Simulation summary

Cm2Sb in I4/mmm
functional: r2SCAN+rVV10
volume-normalised absorption cross-section of a small spherical particle in water over 400–700 nm: 14 μm²/μm³
volume-normalised absorption cross-section of a small spherical particle in water over 700–1350 nm: 7.3 μm²/μm³